Computed values

We ran PBE on the (110) surface of tetragonal zircon BiVO4 (space group I41/amd) (5.2 Å film) and found that its surface energy γ is 0.37 J/m².
We ran rSCAN on As replacing P (As_P) (next to 4 Ga) in Ga3AlP4 (space group P-4m2, No. 115) (substituted fraction x = 1/16) (remark: doubtful: it includes the strain energy of another functional's geometry) and found that its ΔE_sub is 0.15 eV.
When a neutral H interstitial (H_i) in defect chalcopyrite HgIn2Te4 (35-site supercell, all Δμ = 0 relative to the elemental phases) is calculated with PBEsol, the formation energy E_f is 1.27 eV.
We ran AM05 on a neutral Nb vacancy (V_Nb) in TiNb2Al9 (space group C2/m, No. 12) (cell size N_atoms = 36) and found that its N(E) within ~0.4 eV of EF is 0.301 states/eV per atom.
We ran PBE on CsO3Cl (1 0 0) (space group Pmn21, No. 31) (16.4 Å thick film) and found that its surface energy γ is 0.12 J/m².
When FeBi2Se4 (space group R-3m, No. 166) is calculated with rev-vdW-DF2, the magnetic moment is 0.57 Bohr magnetons per atom.
We ran PBE on Bi2P2Te3 (space group C2/m, No. 12) and found that its N(E) within ~0.4 eV of EF is 0.326 states/eV per atom.
When a neutral Se vacancy (V_Se) in chalcopyrite CuAlSe2 (space group I-42d, No. 122) (cell size N_atoms = 32) is calculated with r²SCAN0, the calculated maximum bandgap in the neighbourhood of the Fermi energy is 3.261 eV and the calculated energy of the lowest unoccupied state relative to the highest occupied state is 3.261 eV. As measured, undoped CuAlSe2 (I-42d) has a band gap of 2.6 eV.
We ran PBE on a neutral Cd vacancy (V_Cd) in alpha-CdIn2Se4 (28-site supercell, all Δμ = 0 relative to the elemental phases) and found that its formation energy E_f is 2.66 eV.
When W5Mo2 (space group Fmmm) is calculated with PET-OMAD-S (machine-learned potential), the volume per atom is 15.6 Å3/atom.
When alpha-Ca is calculated with PBEsol, the unit-cell edge length a is 5.455 Å, the density is 1.640 g/cm^3, the average nearest-neighbor distance ⟨dNN⟩ is 3.857 Å and the shortest interatomic distance is 3.857 Å. In experiments on it, a = 5.588 Å (ccp, 298 K, average of several determinations) and the density is 1.55 g/cm³ (fc cubic, 293 K).
When a freestanding sheet of Cu2WP2Cl2 (space group Fmm2, No. 42) (4-layer slab) is calculated with PBE0 (remark: doubtful: the step to a band edge, which was taken from another method's bands, may not hold here), the electron work function is 3.40 eV.